Simulation summary

With r2SCAN+U shifted to the HSE06 gap, we obtain for SrVP<sub>2</sub>O<sub>8</sub> in C2/m a refractive index at long wavelengths of 1.82, an electronic permittivity of 3.31, a refractive index at 589 nm of 1.87, a birefringence at long wavelengths of 0.141, a birefringence at 589 nm of 0.173 and a Abbe number of 21.
With r2SCAN shifted to the HSE06 gap, we obtain for Li8N2Po in I41md a refractive index at long wavelengths of 2.41, an electronic permittivity of 5.82, a refractive index at 589 nm of 2.61, a birefringence at long wavelengths of 0.009, a birefringence at 589 nm of 0.018 and a Abbe number of 8.4.
Calculations on C7H4N4O3Zn in P21/c with r2SCAN+rVV10 shifted to the HSE06 gap yield a refractive index at long wavelengths of 1.82, an electronic permittivity of 3.30, a refractive index at 589 nm of 1.86, a birefringence at long wavelengths of 0.414, a birefringence at 589 nm of 0.463 and a Abbe number of 24.
When TbNaF4 (hexagonal, P-6) is measured, the refractive index is 1.506 (along c). With r2SCAN shifted to the HSE06 gap, we obtain for TbNaF<sub>4</sub> in I4<sub>1</sub>/amd a refractive index at long wavelengths of 1.47, an electronic permittivity of 2.15, a refractive index at 589 nm of 1.47, a birefringence at long wavelengths of 0.007, a birefringence at 589 nm of 0.007 and a Abbe number of 100.
With r2SCAN shifted to the HSE06 gap + SOC, we obtain for Ba<sub>2</sub>IF<sub>3</sub> in P-3m1 a refractive index at long wavelengths of 1.77, an electronic permittivity of 3.12, a refractive index at 589 nm of 1.80, a birefringence at long wavelengths of 0.024, a birefringence at 589 nm of 0.025 and a Abbe number of 37.
With r2SCAN shifted to the HSE06 gap, we obtain for SnNbF6 in C2/m a refractive index at long wavelengths of 1.60, an electronic permittivity of 2.57, a refractive index at 589 nm of 1.66, a birefringence at long wavelengths of 0.033, a birefringence at 589 nm of 0.055 and an onset of direct absorption at 1 per μm of 2.28 eV.
With r2SCAN+rVV10 shifted to the HSE06 gap, we obtain for RbMg2Cd2Sb3 in Pmmm a refractive index at long wavelengths of 3.29, an electronic permittivity of 10.9, a refractive index at 589 nm of 4.12, a birefringence at long wavelengths of 0.170, a birefringence at 589 nm of 0.552 and an onset of direct absorption at 1 per μm of 1.01 eV.
With r2SCAN shifted to the HSE06 gap, we obtain for Ra2LaPaO6 in Fm-3m a refractive index at long wavelengths of 1.97, an electronic permittivity of 3.87, a refractive index at 589 nm of 2.00, a Abbe number of 39, an onset of direct absorption at 1 per μm of 5.65 eV and a calculated onset above band gap of 0.76 eV.
With r2SCAN+U shifted to the HSE06 gap, we obtain for V<sub>3</sub>O<sub>5</sub>F in Pc a refractive index at long wavelengths of 2.70, an electronic permittivity of 7.26, a refractive index at 589 nm of 3.09, a birefringence at long wavelengths of 0.176, a birefringence at 589 nm of 0.557 and an onset of direct absorption at 1 per μm of 1.71 eV.
Calculations on Hf<sub>3</sub>Y<sub>4</sub>O<sub>12</sub> in P-1 with r2SCAN shifted to the HSE06 gap yield a refractive index at long wavelengths of 1.97, an electronic permittivity of 3.88, a refractive index at 589 nm of 2.00, a birefringence at long wavelengths of 0.031, a birefringence at 589 nm of 0.034 and a Abbe number of 48.
Calculations on V<sub>3</sub>SeCl<sub>7</sub> in Cm with r2SCAN+U+rVV10 shifted to the HSE06 gap yield a refractive index at long wavelengths of 2.14, an electronic permittivity of 4.56, a refractive index at 589 nm of 2.33, a birefringence at long wavelengths of 0.205, a birefringence at 589 nm of 0.365 and an onset of direct absorption at 1 per μm of 2.29 eV.
Calculations on RuSr<sub>2</sub>KO<sub>5</sub> in Immm with r2SCAN shifted to the HSE06 gap yield a refractive index at long wavelengths of 2.17, an electronic permittivity of 4.71, a refractive index at 589 nm of 2.34, a birefringence at long wavelengths of 0.172, a birefringence at 589 nm of 0.305 and a Abbe number of 6.3.
With r2SCAN+rVV10 shifted to the HSE06 gap, we obtain for C15H13IN2OS in P-1 a refractive index at long wavelengths of 1.89, an electronic permittivity of 3.58, a refractive index at 589 nm of 1.97, a birefringence at long wavelengths of 0.447, a birefringence at 589 nm of 0.520 and a Abbe number of 14.
With r2SCAN+rVV10 shifted to the HSE06 gap, we obtain for Sn<sub>3</sub>HgCs<sub>2</sub>S<sub>8</sub> in P2<sub>1</sub>2<sub>1</sub>2<sub>1</sub> a refractive index at long wavelengths of 2.24, an electronic permittivity of 5.01, a refractive index at 589 nm of 2.38, a birefringence at long wavelengths of 0.037, a birefringence at 589 nm of 0.043 and an onset of direct absorption at 1 per μm of 2.65 eV.
Calculations on Ra<sub>2</sub>CdP<sub>3</sub>O<sub>11</sub> in Imm2 with r2SCAN shifted to the HSE06 gap yield a refractive index at long wavelengths of 1.76, an electronic permittivity of 3.08, a refractive index at 589 nm of 1.47, a birefringence at long wavelengths of 0.083, a birefringence at 589 nm of 0.350 and an onset of direct absorption at 1 per μm of 1.81 eV.
Calculations on NpFeK<sub>2</sub>O<sub>6</sub> in Fm-3m with r2SCAN+U shifted to the HSE06 gap yield a refractive index at long wavelengths of 2.27, an electronic permittivity of 5.16, a refractive index at 589 nm of 2.41, an onset of direct absorption at 1 per μm of 3.15 eV, a calculated onset above band gap of 0.72 eV and an onset of direct absorption at 10 per μm of 3.57 eV.